DFT results

Compound, Symmetry, Case, Method, Remark, Volume [Å³ per atom]
Ge5SiN8, I-4, under biaxial strain of -3% in the (100) plane, GGA-PBEsol, -, 10.7
Ta3W4, C2/m, -, GGA-PBEsol, -, 16.4
Ni2PtCoSi4, Pm, uniaxially strained by -2% along [001], GFN1-xTB (tight binding), doubtful: it relaxed to a cell whose proportions differ from the given one's by over 8%, 13.9
LaLuAl2O6, Fm-3m, -, GGA-PBEsol, -, 10.3